Computed values

[r²SCAN+rVV10] RhSn2 [No. 225], biaxially strained by +2% in the (001) plane, cell otherwise fixed: density of states within about 0.2 eV of the Fermi level = 0.380 states/eV per atom, mean Fermi velocity = 8.581 10⁵ m/s, energy relative to the unstrained cell = 12.68 meV/atom, mean in-plane stress, positive in tension = 4.710 GPa
[HSEsol] SnGe2C [R3m], at 2 GPa: density of states within about 0.2 eV of the Fermi level = 0.017 states/eV per atom
[vdW-DF2] niobium gallium carbide [No. 166]: density of states within about 0.2 eV of the Fermi level = 0.503 states/eV per atom, mean Fermi velocity = 4.392 10⁵ m/s, energy relative to the R3m structure = 61.20 meV/atom
[DFT-r2SCAN] YScRhNi [No. 216]: density of states within about 0.2 eV of the Fermi level = 0.575 states/eV per atom, mean Fermi velocity = 5.937 10⁵ m/s, Drude plasma energy (mean over directions) = 5.725 eV, resistivity times mean free path, ρλ (mean over directions) = 9.607 10⁻¹⁶ Ω m²